| crystal | case | functional | remark | result |
|---|---|---|---|---|
| Al(N(CH3)2)2(CH3) adsorbed on Al-terminated Al3Ti(110) precovered with 8.6 C per nm² | in-plane cell area 1.4 nm² | rev-vdW-DF2 | the surface itself rearranges; the layer rearranges into a lower form than its reference; the layer has a lower arrangement that the search missed; may include a further rebuilding of the surface | shortest bond between an Al atom of the adsorbate and an Al atom of the surface 2.80 angstrom; smallest bond length between N of the adsorbate and Al of the surface 1.96 angstrom; Al-C bond length of the adsorbed species 1.97 angstrom; longest intra-adsorbate Al-N bond length 2.05 angstrom; longest intra-adsorbate C-N bond length 1.49 angstrom |
| Al(CH3)Cl adsorbed on Al-terminated Ni2Al3(10-11) | - | rev-vdW-DF2 | - | shortest bond between an Al atom of the adsorbate and an Al atom of the surface 2.56 angstrom; smallest bond length between Cl of the adsorbate and Al of the surface 2.37 angstrom; Al-C bond length of the adsorbed species 1.97 angstrom; C-H bond length of the adsorbed species 1.10 angstrom; Al-Cl bond length of the adsorbed species 2.39 angstrom |
| AlH(CH3)2 adsorbed on Al-terminated θ-CuAl2(001) precovered with 1.1 iPr-amd per nm² | 1.83 nm² cell, iPr-amd: N,N'-diisopropylacetamidinate | rev-vdW-DF2 | - | shortest bond between an Al atom of the adsorbate and an Al atom of the surface 2.77 angstrom; smallest bond length between H of the adsorbate and Al of the surface 1.74 angstrom; longest intra-adsorbate Al-C bond length 1.99 angstrom; Al-H bond length of the adsorbed species 1.73 angstrom |